Si(100)-(2×1), with one H on each dimer atom, surface Si atom (bonded to H and 2 Si, and to C of the adsorbate; 0.1 Å above the adsorbate-free surface's top heavy atom) beside reacted EtCOOH (inserted into a surface Si-Si bond), coverage 0.85 per nm² by r2SCAN ΔSCF on r2SCAN+rVV10 geometries (remark: other products may be lower) -> Si 2p3/2 core-level binding energy (CLBE, from the surface's pre-adsorption vacuum level, aligned to one measured peak) 104.30 eV, ΔBE(Si 2p3/2) vs. the substrate peak 0.45 eV, initial-state part of BE(Si 2p3/2) − BE(substrate Si 2p3/2) -0.01 eV, final-state (screening) contribution to the Si 2p3/2 binding energy shift from the substrate line 0.46 eV
clean TiN(100), (1-ethyl-1,4-cyclohexadiene)(ethylbenzene)ruthenium adsorbed on a full inhibitor layer of acetylacetone (enol) (bound by Hacac → C5H7O2* + ½ H2; 3.4 per nm²), A = 1.78 nm² per cell by transition-state theory on r2SCAN+rVV10 (remark: not checked against measurements; with estimated vibrations) -> log10 of the first-order rate constant for molecular desorption in s⁻¹ at 150 °C 12.1